Simulation summary

| Compound | Symmetry | Case | Functional | Electronic DOS g(E$_{F}$) [states/eV per atom] |
|---|---|---|---|---|
| trigonal Ti$_{4}$Al$_{2}$CN | P$\bar{3}$m1 | under 7.5 GPa | AM05 | 0.468 |